Calculated properties

Calculations on MgTiV2O8 (P-1) with r²SCAN+U, of the electrons alone, at long wavelengths yield a birefringence Δn of 0.271 and an optical index n of 2.264.